First-principles data

With r²SCAN+rVV10, we obtain for a-Te-As (36 at.% As, balance Te) (remark: a learned potential made the glass) a density (d) of 5.466 g cm⁻³, a Young's modulus of elasticity of 18.309 GPa, an average coordination number Z of 2.453, a bond length (mean) of 2.687 Å and an energy of formation of 0.121 eV atom⁻¹.
Calculations on a-GeS with r²SCAN+rVV10 (remark: a learned potential made the glass) yield a mass per unit volume of 3.68 g cm⁻³.
Calculations on a-Te-Ge-Ag (28 at.% Ge and 9 at.% Ag, balance Te) with r²SCAN+rVV10 (remark: a learned potential made the glass) yield a density (d) of 5.874 g cm⁻³, a Young's modulus of elasticity of 27.410 GPa, an average coordination number Z of 3.190, a bond length (mean) of 2.777 Å and an energy of formation of 0.062 eV atom⁻¹.
With r²SCAN, we obtain for Fe-B-Ti amorphous alloy (15 at.% B and 12 at.% Ti, balance Fe) (remark: a learned potential made the glass) a mass per unit volume of 7.00 g cm⁻³.
With r²SCAN+rVV10, we obtain for a-Se-As-Sb-Si (31 at.% As, 28 at.% Sb and 7 at.% Si, balance Se) (remark: a learned potential made the glass) a density (d) of 4.965 g cm⁻³, a Young's modulus of elasticity of 22.704 GPa, an average coordination number Z of 2.790, a bond length (mean) of 2.569 Å and an energy of formation of -0.064 eV atom⁻¹.
Calculations on a-Se-Te-P (25 at.% Te and 5 at.% P, balance Se) with r²SCAN+rVV10 (remark: a learned potential made the glass) yield a mass per unit volume of 4.64 g cm⁻³.
With r²SCAN+rVV10, we obtain for amorphous Sn48In30Ga22 oxide (remark: a learned potential made the glass) a mass per unit volume of 6.39 g cm⁻³.
With r²SCAN+rVV10, we obtain for amorphous aluminum silicon oxide (Al0.5Si0.5O1.75) (remark: a learned potential made the glass) a mass per unit volume of 2.56 g cm⁻³.
With r²SCAN+rVV10, we obtain for amorphous tin indium tungsten oxide (Sn0.65In0.2W0.15O2.05) (remark: a learned potential made the glass) a mass per unit volume of 6.58 g cm⁻³.
With r²SCAN+rVV10, we obtain for amorphous silicon boron calcium yttrium oxide (Si0.41B0.29Ca0.16Y0.14O1.625) (remark: a learned potential made the glass) a mass per unit volume of 2.85 g cm⁻³.
With r²SCAN, we obtain for W-Y-Al-Ta amorphous alloy (20 at.% Y, 17 at.% Al and 12 at.% Ta, balance W) (remark: a learned potential made the glass; some cells are partly ordered) a mass per unit volume of 11.8 g cm⁻³.
Calculations on amorphous Si51Al49 oxynitride with 6% N with r²SCAN+rVV10 (remark: a learned potential made the glass) yield a density (d) of 2.648 g cm⁻³, a Young's modulus of elasticity of 104.131 GPa, a ⟨CN_cation⟩ of 4.139, a bond length (mean) of 1.718 Å and an energy of formation of -2.901 eV atom⁻¹.